IrCuSn₄ (I4₁/amd) | DFT (r2SCAN) | CIELAB lightness L*: 84 | a* (CIELAB colour): -2 | b* value: 6 | CIELAB chroma C*: 6
Sr₆MgZn₅ (Cmmm) | DFT (r2SCAN) | unscreened Drude plasma frequency ħω_p: 4.11 eV | lowest plasmon excitation energy: 9.26 eV | −ε_1/ε_2 at 633 nm: 0.54 | solar absorptance at zero transmittance: 32 % | visible light transmittance of a 10 nm film: 38 % | width of the hyperbolic region: 0.00 eV